r²SCAN predicts that an O atom (bonded to 2 In, 1 Ga and 1 Zn; 2.75 Å from the defect) at interstitial H (charge +1; as a hydroxyl; nearest metals In at 2.6 Å, In at 2.6 Å, In at 2.7 Å, Ga at 2.8 Å and In at 3.0 Å) in a-In–Ga–Zn–O with cation ratio In:Ga:Zn = 4:2:3 (remark: such values missed their lab check; a learned potential made the glass; the sign means little, as η is near 1) has an oxygen-17 quadrupolar coupling C_Q of -2.46 MHz and a quadrupolar asymmetry parameter ηQ of 0.90.
HSE06 on r²SCAN geometries gives an O atom (bonded to 1 In, 1 Ga and 1 Zn at 1.86 to 2.13 Å) in amorphous InGaZnO4 (cooled at 3 K/ps) (defect-free, quenched sample 4) (remark: such values missed their lab check; a learned potential made the glass; the sign means little, as η is near 1) an oxygen-17 quadrupolar coupling C_Q of 3.02 MHz.
LAK on r²SCAN geometries gives an O atom (bonded to 1 In and 2 Ga; to 2 In and 2 Ga without the defect; 3.24 Å from the defect) at an O vacancy holding one H (charge +1; as H on metal; the missing O was bonded to 2 In and 1 Ga; nearest metals In at 2.0 Å, In at 2.1 Å, Ga at 3.0 Å, In at 3.3 Å and Zn at 3.3 Å) in a-In–Ga–Zn–O with cation ratio In:Ga:Zn = 1:2:1 (remark: such values missed their lab check; a learned potential made the glass; the sign means little, as η is near 1) an oxygen-17 quadrupolar coupling C_Q of 2.39 MHz.
LAK on r²SCAN geometries gives an O atom (bonded to 1 In and 3 Zn at 1.92 to 2.12 Å) in a-In–Ga–Zn–O with cation ratio In:Ga:Zn = 5:1:6 (defect-free, quenched sample 4) (remark: such values missed their lab check; a learned potential made the glass) an oxygen-17 quadrupolar coupling C_Q of -2.27 MHz.
r²SCAN predicts that an O atom (bonded to 1 In and 3 Zn at 1.92 to 2.14 Å) in amorphous In-Ga-Zn oxide (In:Ga:Zn = 3:1:2) (defect-free, quenched sample 3) (remark: such values missed their lab check; a learned potential made the glass) has an oxygen-17 quadrupolar coupling C_Q of 1.87 MHz and a quadrupolar asymmetry parameter ηQ of 0.64.
LAK on r²SCAN geometries predicts that an O atom (bonded to 3 In and 1 Zn at 1.99 to 2.17 Å) in a-InZnO (In:Zn = 1:2) (defect-free, quenched sample 1) (remark: such values missed their lab check; a learned potential made the glass) has an oxygen-17 quadrupolar coupling C_Q of 2.07 MHz.
r²SCAN predicts that an O atom (bonded to 2 Ga and 1 Zn at 1.84 to 2.02 Å) in a-GaZnO (Ga:Zn = 1:1) (defect-free, quenched sample 2) (remark: such values missed their lab check; a learned potential made the glass) has an oxygen-17 quadrupolar coupling C_Q of 5.33 MHz and a quadrupolar asymmetry parameter ηQ of 0.85.
LAK on r²SCAN geometries predicts that an O atom (bonded to 3 In; 2.72 Å from the defect) at an O vacancy (charge +2; the missing O was bonded to 4 In; nearest metals In at 2.1 Å, In at 2.5 Å, In at 2.6 Å, In at 2.7 Å and Zn at 3.6 Å) in a-In–Ga–Zn–O with cation ratio In:Ga:Zn = 2:1:1 (remark: such values missed their lab check; a learned potential made the glass) has an oxygen-17 quadrupolar coupling C_Q of 5.43 MHz.
r²SCAN with semicore states predicts that an O atom (bonded to 3 In at 2.01 to 2.22 Å) in a-In–Ga–Zn–O with cation ratio In:Ga:Zn = 10:1:1 (defect-free, quenched sample 4) (remark: such values missed their lab check; a learned potential made the glass) has an oxygen-17 quadrupolar coupling C_Q of 3.80 MHz.
LAK on r²SCAN geometries predicts that an O atom (bonded to 1 In and 3 Zn; 3.73 Å from the defect) at an O vacancy (charge 0; the missing O was bonded to 1 In and 3 Zn; nearest metals In at 1.6 Å, Zn at 1.8 Å, Zn at 2.3 Å, Zn at 2.4 Å and Ga at 3.6 Å) in a-In–Ga–Zn–O with cation ratio In:Ga:Zn = 1:1:2 (remark: such values missed their lab check; a learned potential made the glass) has an oxygen-17 quadrupolar coupling C_Q of 2.91 MHz.
LAK on r²SCAN geometries predicts that an O atom (bonded to 1 In, 1 Ga and 2 Zn; 3.74 Å from the defect) at an O vacancy holding one H (charge +1; as H on metal; the missing O was bonded to 1 In, 2 Ga and 1 Zn; nearest metals Ga at 1.8 Å, Zn at 1.9 Å, In at 2.6 Å, Ga at 2.9 Å and Ga at 3.3 Å) in a-In–Ga–Zn–O with cation ratio In:Ga:Zn = 1:3:6 (remark: such values missed their lab check; a learned potential made the glass; includes a lasting rearrangement of the glass) has an oxygen-17 quadrupolar coupling C_Q of 3.24 MHz.
HSE06 on r²SCAN geometries predicts that an O atom (bonded to 2 In and 1 Ga; 3.56 Å from the defect) at an O vacancy holding one H (charge +1; as H on metal; the missing O was bonded to 4 In; nearest metals In at 2.1 Å, In at 2.2 Å, In at 2.3 Å, In at 3.0 Å and Ga at 3.3 Å) in a-InGaO (In:Ga = 3:1) (remark: such values missed their lab check; a learned potential made the glass) has an oxygen-17 quadrupolar coupling C_Q of 4.92 MHz.
HSE06 on r²SCAN geometries predicts that an O atom (bonded to 1 In and 2 Ga; to 2 In and 2 Ga without the defect; 1.99 Å from the defect) at an O vacancy holding one H (charge +1; as H on metal; the missing O was bonded to 1 In and 2 Ga; nearest metals Ga at 2.1 Å, Ga at 2.4 Å, In at 2.7 Å, Zn at 3.2 Å and Zn at 3.2 Å) in a-In–Ga–Zn–O with cation ratio In:Ga:Zn = 2:1:2 (remark: such values missed their lab check; a learned potential made the glass) has an oxygen-17 quadrupolar coupling C_Q of 4.08 MHz.
LAK on r²SCAN geometries predicts that an O atom (bonded to 3 Ga at 1.85 to 2.01 Å) in a-GaZnO (Ga:Zn = 2:1) (defect-free, quenched sample 1) (remark: such values missed their lab check; a learned potential made the glass) has an oxygen-17 quadrupolar coupling C_Q of 4.55 MHz.
HSE06 on r²SCAN geometries gives an O atom (bonded to 2 Ga and 1 Zn; 2.84 Å from the defect) at an O vacancy holding two H (charge 0; as two H on metals; the missing O was bonded to 2 Ga and 1 Zn; nearest metals Ga at 1.9 Å, Ga at 2.0 Å, Zn at 2.2 Å, Ga at 3.1 Å and Ga at 3.2 Å) in a-In–Ga–Zn–O with cation ratio In:Ga:Zn = 1:3:2 (remark: such values missed their lab check; a learned potential made the glass) an oxygen-17 quadrupolar coupling C_Q of 4.73 MHz.
HSE06 on r²SCAN geometries predicts that an O atom (bonded to 3 In; 3.61 Å from the defect) at an O vacancy holding one H (charge +1; as H on metal; the missing O was bonded to 4 In; nearest metals In at 2.0 Å, In at 2.1 Å, In at 2.2 Å, In at 2.8 Å and In at 3.7 Å) in amorphous In-Ga-Zn oxide (In:Ga:Zn = 4:1:1) (remark: such values missed their lab check; a learned potential made the glass) has an oxygen-17 quadrupolar coupling C_Q of 5.14 MHz.
LAK on r²SCAN geometries predicts that an O atom (neighbours Ga at 2.01 Å (which has 4 O), Ga at 2.01 Å (4 O), Zn at 2.06 Å (4 O), Zn at 2.14 Å (4 O); 2.21 Å from the defect) at an O vacancy (charge +2; the missing O was bonded to 1 In, 1 Ga and 2 Zn; nearest metals Zn at 2.1 Å, Zn at 2.2 Å, In at 2.4 Å, Ga at 2.5 Å and In at 3.0 Å) in amorphous In-Ga-Zn oxide (In:Ga:Zn = 2:1:3) (remark: such values missed their lab check; a learned potential made the glass) has an oxygen-17 quadrupolar coupling C_Q of 2.06 MHz and a quadrupolar asymmetry parameter ηQ of 0.72.
r²SCAN predicts that an O atom (bonded to 2 In and 1 Ga; 2.95 Å from the defect) at an O vacancy (charge 0; the missing O was bonded to 3 In and 1 Ga; nearest metals In at 2.1 Å, In at 2.1 Å, Ga at 2.2 Å, In at 2.4 Å and In at 2.6 Å) in a-In–Ga–Zn–O with cation ratio In:Ga:Zn = 3:1:1 (remark: such values missed their lab check; a learned potential made the glass; it may ionize in a larger cell) has an oxygen-17 quadrupolar coupling C_Q of 4.02 MHz and a quadrupolar asymmetry parameter ηQ of 0.26.
HSE06 on r²SCAN geometries predicts that an O atom (bonded to 2 Ga and 1 Zn; 3.61 Å from the defect) at interstitial H (charge -1; as H on metal; nearest metals Zn at 1.6 Å, In at 2.3 Å, In at 2.6 Å, Ga at 3.4 Å and In at 3.6 Å) in amorphous In-Ga-Zn oxide (In:Ga:Zn = 2:2:1) (remark: such values missed their lab check; a learned potential made the glass; usually not the lowest form at this charge) has an oxygen-17 quadrupolar coupling C_Q of 5.18 MHz.
r²SCAN with semicore states gives an O atom (bonded to 4 In at 2.22 to 2.38 Å) in amorphous In2O3 (defect-free, quenched sample 1) (remark: such values missed their lab check; a learned potential made the glass) an oxygen-17 quadrupolar coupling C_Q of -2.23 MHz.
HSE06 on r²SCAN geometries gives an O atom (bonded to 1 In and 2 Ga; 3.29 Å from the defect) at interstitial H (charge -1; as H on metal; nearest metals Ga at 1.5 Å, In at 3.0 Å, In at 3.0 Å, Ga at 3.1 Å and Ga at 3.2 Å) in a-InGaO (In:Ga = 1:2) (remark: such values missed their lab check; a learned potential made the glass; usually not the lowest form at this charge) an oxygen-17 quadrupolar coupling C_Q of 6.18 MHz.